[transition-state theory on ωB97M-V//r2SCAN+rVV10] amorphous SiO2 with 4.1 OH per nm², reaction O-H* + RuO4 → O-RuO3(OH)* at a full inhibitor layer of CF3COOH (bound by CF3COOH + OH* → C2O2F3* + H2O; 3.4 per nm²), less one molecule per cell,, 1.45 nm² cell, gas at 10 Pa (remark: not checked against measurements; one patch of a glass that a learned potential made; the slab has a lower form; with estimated vibrations): Arrhenius activation energy of the reaction from the adsorbed state (250 °C) = 1.32 eV, log10 of the rate constant of the reaction from the adsorbed state in s⁻¹ (250 °C) = -1.6, log10 of the forward rate per site in s⁻¹, ignoring the reverse reaction (250 °C) = -9.1
[transition-state theory on rev-vdW-DF2//r2SCAN+rVV10] clean tungsten (110) surface, reaction [C2H5O]* + HfCp2Me2 → Me* + [C2H5O]Hf(C5H5)2Me (HfCp2Me2 = bis(cyclopentadienyl)dimethylhafnium) at a full inhibitor layer of ethanol (bound by EtOH → C2H5O* + ½ H2; 6.7 per nm²), A = 1.48 nm², P = 10 Pa (remark: not checked against measurements; a higher saddle may lie on the way; an inhibitor lifts off the surface, over an unknown barrier; from a constrained structure, not a true saddle; includes a rearrangement of the surface; the top may be a constrained point on the way into the layer; with estimated vibrations): Arrhenius activation energy of the reaction from the adsorbed state (250 °C) = 2.35 eV, log10 of the rate constant of the reaction from the adsorbed state in s⁻¹ (250 °C) = -12.7, log10 of the reverse rate constant in s⁻¹ (250 °C) = -7.3, log10 of the reaction probability per collision (250 °C) = -26.4
[transition-state theory on ωB97M-V//r2SCAN+rVV10] amorphous Al2O3 with 7.2 OH per nm², reaction O-H* + Mo(MeCp)(CO)2(NO) → O-Mo(CO)2(NO)* + MeCpH (Mo(MeCp)(CO)2(NO) = dicarbonyl(methylcyclopentadienyl)(nitrosyl)molybdenum) at a full inhibitor layer of acetylacetone (enol) (bound by Hacac + OH* → C5H7O2* + H2O; 3.6 per nm²), less one molecule per cell,, 1.11 nm² cell, gas at 10 Pa (remark: not checked against measurements; one patch of a glass that a learned potential made; the slab has a lower form; with estimated vibrations): Arrhenius activation energy of the reaction from the adsorbed state (250 °C) = 1.97 eV, log10 of the rate constant of the reaction from the adsorbed state in s⁻¹ (250 °C) = -7.2, log10 of the reverse rate constant in s⁻¹ (250 °C) = 7.6, log10 of the reaction probability per collision (250 °C) = -19.1
[transition-state theory on ωB97M-V//r2SCAN+rVV10] a-Si3N4 with 4.3 NH2/nm² and 4.3 NH/nm², reaction N-H* + Ru(EtCp)2 → N-Ru(EtCp)* + EtCpH (Ru(EtCp)2 = bis(ethylcyclopentadienyl)ruthenium) at a full inhibitor layer of CF3COOH (bound by CF3COOH + NH2* → C2O2F3* + NH3; 3.4 per nm²), A = 1.16 nm², P = 10 Pa (remark: not checked against measurements; its edge-sharing tetrahedra may be unusually reactive; one patch of a glass that a learned potential made; the slab has a lower form; with estimated vibrations): Arrhenius activation energy of the reaction from the adsorbed state (250 °C) = 4.19 eV, log10 of the rate constant of the reaction from the adsorbed state in s⁻¹ (250 °C) = -27.4, log10 of the reverse rate constant in s⁻¹ (250 °C) = 1.8, log10 of the rate constant of desorption of the gaseous product in s⁻¹ (250 °C) = 12.2, log10 of the reaction probability per collision (250 °C) = -38.8
[transition-state theory on rev-vdW-DF2//r2SCAN+rVV10] clean TiN(100) surface, reaction [C4H10N]* + Ru(tmm)(CO)3 → [C4H10N]Ru(tmm)(CO)2* + CO (Ru(tmm)(CO)3 = tricarbonyl(trimethylenemethane)ruthenium) at a full inhibitor layer of butylamine (bound by BuNH2 → C4H10N* + ½ H2; 5.6 per nm²), less one molecule per cell,, A = 1.78 nm², P = 10 Pa (remark: not checked against measurements; a higher saddle may lie on the way; a spectator ligand has slipped on or left its metal; an unconfirmed saddle; its electronic state is in doubt; with estimated vibrations): Arrhenius activation energy of the reaction from the adsorbed state (250 °C) = 2.52 eV, log10 of the rate constant of the reaction from the adsorbed state in s⁻¹ (250 °C) = -13.3
[transition-state theory on rev-vdW-DF2//r2SCAN+rVV10] clean molybdenum (110) surface, reaction Mo(NMe2)4 → C8H23MoN4* + H* (by C-H scission; Mo(NMe2)4 = tetrakis(dimethylamido)molybdenum), A = 1.12 nm², P = 10 Pa (remark: this method missed its lab check on sticking probabilities; other bonds change too; the adsorbed molecule has a nearly broken bond; with estimated vibrations): Arrhenius activation energy of the reaction from the adsorbed state (250 °C) = 0.30 eV, log10 of the rate constant of the reaction from the adsorbed state in s⁻¹ (250 °C) = 10.1
[transition-state theory on rev-vdW-DF2//r2SCAN+rVV10] clean ruthenium (0001) surface, reaction MoCl5 → MoCl4* + Cl* at a full inhibitor layer of 3-hexyne (bound by hexyne → C6H9* + ½ H2; 3.2 per nm²), less one molecule per cell,, A = 1.57 nm², P = 10 Pa (remark: not checked against measurements; an unconfirmed saddle; its electronic state is in doubt; with estimated vibrations): Arrhenius activation energy of the reaction from the adsorbed state (400 °C) = 0.55 eV, log10 of the rate constant of the reaction from the adsorbed state in s⁻¹ (400 °C) = 9.1, log10 of the reverse rate constant in s⁻¹ (400 °C) = 0.1
[transition-state theory on optB88-vdW//r2SCAN+rVV10] amorphous HfO2 with 6.7 OH per nm², reaction C5H13O2Si* + H2 → C5H14O2Si + H* at a full inhibitor layer of trimethoxy(propyl)silane (bound by Si(nPr)(OMe)3 + H* → SiC5H13O2* + CH4O; 2.5 per nm²), 1.19 nm² cell, gas at 10 Pa (remark: r2SCAN+rVV10 missed its lab check on layers' densities and losses; a higher saddle may lie on the way; one patch of a glass that a learned potential made; the reference surface relaxed to a lower form): Arrhenius activation energy of the reaction from the adsorbed state (250 °C) = 2.08 eV, log10 of the rate constant of the reaction from the adsorbed state in s⁻¹ (250 °C) = -11.8, log10 of the reverse rate constant in s⁻¹ (250 °C) = 9.5, log10 of the reaction probability per collision (250 °C) = -23.6
[transition-state theory on ωB97M-V//r2SCAN+rVV10] amorphous Ta2O5 with 4.7×10¹⁴ OH/cm², reaction O-H* + Ru(EtCp)2 → O-Ru(EtCp)* + EtCpH (Ru(EtCp)2 = bis(ethylcyclopentadienyl)ruthenium) at a full inhibitor layer of ethanol (bound by EtOH + OH* → C2H5O* + H2O; 4.7 per nm²), less one molecule per cell,, A = 1.27 nm², P = 10 Pa (remark: not checked against measurements; from a constrained structure, not a true saddle; one patch of a glass that a learned potential made; the slab has a lower form; with estimated vibrations): Arrhenius activation energy of the reaction from the adsorbed state (250 °C) = 1.90 eV, log10 of the rate constant of the reaction from the adsorbed state in s⁻¹ (250 °C) = -6.3, log10 of the reverse rate constant in s⁻¹ (250 °C) = 9.8, log10 of the reaction probability per collision (250 °C) = -16.1
[transition-state theory on r2SCAN+rVV10] amorphous TiO2 with 4.1 OH per nm², reaction O-H* + MoO2Cl2 → O-MoO2Cl* + HCl at a full inhibitor layer of bis(dimethylamino)dimethylsilane (bound by SiMe2(NMe2)2 + H* → SiC4H12N* + C2H7N; 2.0 per nm²), 1.46 nm² cell, gas at 10 Pa (remark: not checked against measurements; one patch of a glass that a learned potential made; with estimated vibrations): Arrhenius activation energy of the reaction from the adsorbed state (400 °C) = 1.23 eV, log10 of the prefactor of the reaction from the adsorbed state in s⁻¹ (400 °C) = 13.2, log10 of the rate constant of the reaction from the adsorbed state in s⁻¹ (400 °C) = 4.0, log10 of the reverse rate constant in s⁻¹ (400 °C) = 10.2, log10 of the reaction probability per collision (400 °C) = -4.2
[transition-state theory on rev-vdW-DF2//r2SCAN+rVV10] (2×1)-reconstructed Si(100) with each dimer capped by one OH and one H (OH groups all on the same side of the row), reaction aniline → NHPh* + H* (by N-H scission, opening one of the surface's Si-Si bonds), A = 1.18 nm², P = 10 Pa (remark: this method missed its lab check on sticking probabilities; the saddle covers only part of the step): Arrhenius activation energy of the reaction from the adsorbed state (250 °C) = 1.26 eV, log10 of the rate constant of the reaction from the adsorbed state in s⁻¹ (250 °C) = 0.7, log10 of the reverse rate constant in s⁻¹ (250 °C) = 0.3, log10 of the forward rate per site in s⁻¹, ignoring the reverse reaction (250 °C) = -6.3
[transition-state theory on r2SCAN+rVV10] clean platinum (111) surface, reaction Hf(NMe2)4 → C8H23HfN4* + H* (by C-H scission; Hf(NMe2)4 = tetrakis(dimethylamido)hafnium), A = 1.07 nm², P = 10 Pa (remark: this method missed its lab check on sticking probabilities; its electronic state is in doubt): Arrhenius activation energy of the reaction from the adsorbed state (250 °C) = 0.62 eV, log10 of the prefactor of the reaction from the adsorbed state in s⁻¹ (250 °C) = 13.9, log10 of the rate constant of the reaction from the adsorbed state in s⁻¹ (250 °C) = 7.9, log10 of the reverse rate constant in s⁻¹ (250 °C) = 8.3, log10 of the reaction probability per collision (250 °C) = 0.0